DFT results

Within r²SCAN, the 60 Zn atoms in amorphous In-Zn oxide (In:Zn = 1:5) (defect-free, quenched sample 5) (remark: not checked against measurements; a learned potential made the glass) is found to have a standard deviation over atoms of the initial-state Zn 1s shift of 0.20 eV, a lowest initial-state Zn 1s binding-energy shift (relative to their mean) of -0.50 eV and a highest initial-state Zn 1s binding-energy shift (relative to their mean) of 0.49 eV.
The 42 Zn atoms in amorphous In-Ga-Zn-O (In:Ga:Zn = 1:3:6) (defect-free, quenched sample 5) was studied in r²SCAN (remark: not checked against measurements; a learned potential made the glass), where its standard deviation over atoms of the initial-state Zn 1s shift equals 0.24 eV, its lowest initial-state Zn 1s binding-energy shift (relative to their mean) equals -0.50 eV and its highest initial-state Zn 1s binding-energy shift (relative to their mean) equals 0.69 eV.